DFT results

InGaZnO4 in the amorphous phase, O atom (bonded to 2 In and 1 Zn at 1.91 to 2.10 Å), non-defective cell, melt-quench realization 1 by HSE06 on r2SCAN geometries (remark: such values missed their lab check; a learned potential made the glass) -> quadrupole coupling C_Q of ¹⁷O 5.80 MHz